DFT results

[HSE06] Ba3Pd2O4Br2 [I4/mmm]: theoretical electronic band gap = 0.5 eV